Computed values

CsBiS2 (R3m, #160) by DFT-LDA -> calculated bandgap energy 1.13 eV [expt.: CsBiS2 (β, CsSbS2 type, P21/c): band gap = 1.43 eV]
MgCd2Zn3Te6 (Cm, #8), (010) biaxial strain, ε = -2.25% by mBJ -> calculated bandgap energy 2.05 eV
GaAl5P5Sb (P3m1, #156), in the GaAl5P5As lattice by HSE06 hybrid DFT -> calculated bandgap energy 0.32 eV
HfSnPtSe6 (R3), at 1 GPa by HSEsol -> calculated bandgap energy 1.09 eV
SrZn7O8 (P3m1), on the lattice of CaZn7O8 by vdW-DF-cx -> calculated bandgap energy 1.18 eV
Zr6Ge2N (P-31m), +2% biaxial strain in the (11-20) plane by HISS -> calculated bandgap energy 0.00 eV
Ni2Pt (P-3m1) by rMS-RPBEl -> calculated bandgap energy 0.00 eV
Hg2MgSeTe2 (P3m1, #156) by HSE06 hybrid DFT -> calculated bandgap energy 0.60 eV
La4RhZn3 (Pmm2, #25) by HSEsol -> calculated bandgap energy 0.00 eV
KClF6 (R-3m), +1.6% biaxial strain in the (11-20) plane, other dimensions held by DSH -> calculated bandgap energy 7.13 eV
AgCa2GaTe4 (I-42m) by RS-DDH -> calculated bandgap energy 2.14 eV
La8Pt2Se2TeS3 (C2/m, #12), (100) biaxial strain, ε = -0.75% by HISS -> calculated bandgap energy 0.00 eV